[r2SCAN] bulk diffusion of Mg in Cu (remark: this method missed its lab check): ΔE_sub of Mg relative to the most stable Mg state there = 0.00 eV, energy difference between the substitutional Mg–vacancy pair on Cu sites and the most stable state of Mg there = 1.02 eV